Computed values

Within PBEsol+SOC, the Ru-Cu compound Ru₂Cu (space group P6̄m2, hexagonal) is found to have a DOS within ~0.2 eV of EF of 0.840 states/eV per atom, a maximum atom-resolved spin moment of 0.392 Bohr magnetons and a maximum absolute site-resolved orbital moment m_orb of 0.012 Bohr magnetons.
Within PBEsol+SOC, Ag₃AsSe₄ (space group P4̄3m, cubic) (-2.4% biaxial strain in the (111) plane, other dimensions held) (remark: doubtful) is found to have a DOS within ~0.2 eV of EF of 0.396 states/eV per atom.
Within rSCAN, the Ni-Cu-Al compound NiCuAl₂ (space group P3m1, trigonal) is found to have a DOS within ~0.2 eV of EF of 0.390 states/eV per atom and an average vF of 5.880 10⁵ m/s.
Within HSE06, titanium molybdenum tantalum silicide (TiMo₂TaSi₄) (space group Pmm2, orthorhombic) is found to have a DOS within ~0.2 eV of EF of 0.403 states/eV per atom.
Within PBEsol, Sb4GaP4As (space group Imm2) (on the lattice of In4GaP4As) is found to have a DOS within ~0.2 eV of EF of 0.492 states/eV per atom.
the Cr-Pd compound CrPd₄ (space group I4/m, tetragonal) was studied in r2SCAN (remark: not the ground state), where its DOS within ~0.2 eV of EF equals 1.137 states/eV per atom, its spin polarisation near the Fermi level equals 71.07 % and its maximum atom-resolved spin moment equals 3.488 Bohr magnetons.
the Ag-Cu-Al compound AgCu₂Al (space group Pmm2, orthorhombic) was studied in PBEsol, where its DOS within ~0.2 eV of EF equals 0.269 states/eV per atom, its average vF equals 10.68 10⁵ m/s, its isotropic shear modulus μ (Hill approximation) equals 34.86 GPa, its aggregate Young's modulus Y (VRH) equals 96.29 GPa, its direction-averaged Drude plasma frequency equals 8.188 eV and its ρ0λ averaged over transport directions equals 8.291 10⁻¹⁶ Ω m².
Within rev-vdW-DF2, the Y-Ru-Ni-Zn compound Y₂RuNiZn (space group Imm2, orthorhombic) (+2% biaxial strain in the (001) plane, other dimensions held) is found to have a DOS within ~0.2 eV of EF of 0.696 states/eV per atom.
Within r2SCAN-L, SrAgSi (space group P63/mmc) is found to have a DOS within ~0.2 eV of EF of 0.902 states/eV per atom.
Within SCAN, PbGe₄C (space group I4̄m2, tetragonal) (at 3 GPa) is found to have a DOS within ~0.2 eV of EF of 0.254 states/eV per atom.
Within HSE12s, RhPd3 (space group I4/mmm) (on the lattice of RhCu3) is found to have a DOS within ~0.2 eV of EF of 0.863 states/eV per atom and an average vF of 4.264 10⁵ m/s.
the Hf-Au-Al compound HfAu₅Al (space group P4/mmm, tetragonal) (on the lattice of HfPt5Al) was studied in HSE12s, where its DOS within ~0.2 eV of EF equals 0.467 states/eV per atom.
the Mn-Co-Al compound Mn₂Co₃Al (space group Cmmm, orthorhombic) (+2.25% biaxial strain in the (100) plane, other dimensions held) was studied in r2SCAN, where its DOS within ~0.2 eV of EF equals 0.520 states/eV per atom, its spin polarisation near the Fermi level equals 34.43 %, its maximum atom-resolved spin moment equals 3.118 Bohr magnetons, its energy relative to the unstrained structure equals 16.41 meV per atom and its avg. in-plane stress (+ = tension) equals 9.472 GPa.
copper scandium oxide (CuSc₂O) (space group R3m, rhombohedral) (-3% biaxial strain in the (0001) plane) was studied in r2SCAN, where its DOS within ~0.2 eV of EF equals 0.715 states/eV per atom, its average vF equals 2.323 10⁵ m/s, its energy relative to the unstrained structure equals 18.57 meV per atom and its avg. in-plane stress (+ = tension) equals -7.069 GPa.
Within AM05, strontium nickel copper arsenide (Sr₂NiCuAs₂) (space group P6̄m2, hexagonal) (on the lattice of Sr2NiCuP2) is found to have a DOS within ~0.2 eV of EF of 0.343 states/eV per atom.
AgZrTa (space group Cmme) was studied in r2SCAN, where its DOS within ~0.2 eV of EF equals 0.880 states/eV per atom, its isotropic shear modulus μ (Hill approximation) equals 25.87 GPa, its aggregate Young's modulus Y (VRH) equals 72.41 GPa, its direction-averaged Drude plasma frequency equals 4.420 eV, its ρ0λ averaged over transport directions equals 11.41 10⁻¹⁶ Ω m² and its Poisson's ratio from the Hill-averaged bulk and shear moduli equals 0.399.